Cu2CdSiSTe3 [Cm] | SevenNet-0 (machine-learned potential) | lowest optical phonon at the zone centre (negative if imaginary): 36.44 cm⁻¹
Fr3CsPt2H4 [Amm2], +1.5% biaxial strain in the (100) plane | HISS | lowest optical phonon at the zone centre (negative if imaginary): 19.38 cm⁻¹
Si5CGe4 [I-4m2], +2.4% shear strain between [110] and [001] | r2SCAN | lowest optical phonon at the zone centre (negative if imaginary): 84.75 cm⁻¹
intermetallic HfPt2 [Cmcm] | SevenNet-0 (machine-learned potential) | lowest optical phonon at the zone centre (negative if imaginary): 23.77 cm⁻¹